Simulation summary

We ran r2SCAN on TiPtIn in P63/mmc and found that its DOS within ~0.4 eV of E_F is 0.681 states/eV per atom. We ran LDA on GeSeS in P21/c (2 + 2 superlattice) and found that its conduction-band effective mass is 0.71 m0. When Sr2FeRuO6 in Fm-3m, #225 is calculated with PBEsol+DMFT, the largest persistent d-electron local moment in the paramagnet is 4.588 μB and the max. d-shell μ_inst is 4.628 μB. We ran PET-OMat-S (machine-learned potential) on La2NiPtCu4 in Pc, #7 (superlattice with 2/2 periodicity) and found that its isotropic shear modulus μ (Hill approximation) is 26.62 GPa, its Hill Young's modulus E_H is 71.82 GPa, its VRH Poisson's ratio is 0.349, its polycrystalline longitudinal sound velocity is 3.655 km/s, its isotropic aggregate V_S is 1.762 km/s and its θ_D^el is 220.9 K. When a sheet of PbZnSe2 (bilayer, 180° twist, Se on top of Se) is calculated with LDA, the DOS within ~0.2 eV of E_F is 0.371 states/eV per atom. We ran mBJ on Sc2SeSF2 in P4mm, #99 (superlattice with 1/1 periodicity) and found that its conduction-band effective mass is 0.57 m0. We ran PET-MAD-S 1.6 (machine-learned potential) on Pd2AuZn in P4/mmm, #123 and found that its elastic stiffness coefficient c44 is 87.63 GPa, its VRH Poisson's ratio is 0.329, its polycrystalline longitudinal sound velocity is 4.055 km/s, its isotropic aggregate V_S is 2.045 km/s and its θ_D^el is 275.7 K. We ran PBEsol on WFePt2 in P4/mmm (remark: doubtful: the k-mesh, or the interpolation on it, may be too coarse) and found that its MAE per atom (> 0 for easy axis) is 0.306 meV/atom and its magneto-crystalline anisotropy energy (MAE) per volume (positive values favour an easy axis) is 3.437 MJ/m³. We ran r2SCAN on Gd4BiSbO4 in P4/mmm (1 + 1 superlattice) and found that its cell volume per atom is 20.6 Å^3/atom. We ran PET-OMat-S (machine-learned potential) on Cs2BiSbTe4 in Pm (2 + 2 superlattice) and found that its cell volume per atom is 41.5 Å^3/atom. When CuPtAl3 in P2/m (1 + 1 superlattice) is calculated with HISS, the DOS within ~0.4 eV of E_F is 0.152 states/eV per atom. When SiGeO4 in P21, #4 (superlattice with 4/4 periodicity) is calculated with HSE06, the m_h* (harmonic average over directions) is 3.495 m0. When SrRhNiBi2 in P4/nmm, #129 is calculated with SevenNet-l3i5 (machine-learned potential), the maximum zone-centre vibrational frequency of the computational cell is 160.5 cm-1. When Zr2PdAuGa2 in P-6m2, #187 (superlattice with 1/1 periodicity) is calculated with mBEEF, the cell volume per atom is 17.2 Å^3/atom. We ran optB88-vdW on LiMgIr4Sn4 in P21/m, #11 (superlattice with 2/2 periodicity) (remark: doubtful: it includes the strain energy of another functional's geometry) and found that its ΔH_f is -0.23 eV per atom. When Cu4Ge2Se3S3 in Pmm2, #25 (superlattice with 2/2 periodicity) is calculated with r2SCAN, the mean nearest-neighbour (NN) distance of selenium for a coordination number of 4 is 2.406 angstrom.